Calculated properties

* Zn4InScO7 [#194]: SevenNet-0 (machine-learned potential) elastic constant C44 39.47 GPa
* Hf2ZrMoN4 [#156]: PET-OMat-S (machine-learned potential) elastic constant C44 112.2 GPa, Poisson's ratio (Hill average) 0.286, longitudinal speed of sound in a polycrystal 6.157 km/s, transverse speed of sound in a polycrystal 3.372 km/s, elastic Debye temperature 492.0 K